Compound	Space group	Theory	Result
VTcB2	Imma	r2SCAN	density 7.57 g/cm³; energy above competing phases 16 meV/atom; cohesive energy 6.50 eV/atom; states at Fermi level 0.45 per eV per atom
potassium trichlorostannate (KSnCl₃)	Pnma	r2SCAN	density 3.07 g/cm³; energy above competing phases 8 meV/atom; cohesive energy 3.20 eV/atom
Li₂Mn₃SbO₈	C2/m	r2SCAN+U	density 4.63 g/cm³
Rb₂NaGaP₂	Ibam	r2SCAN+rVV10	density 3.39 g/cm³; cohesive energy 2.75 eV/atom